Computed values

Q: What does HSE03 give for ordered Mg0.375Zn0.625O (space group #156) (25% unlike-species pairs, P3m1 ordering) (remark: doubtful: it includes the strain energy of another functional's geometry)?
A: The total energy with respect to the P3m1 configuration with 12% unlike-atom pairs is -1.402 meV atom⁻¹.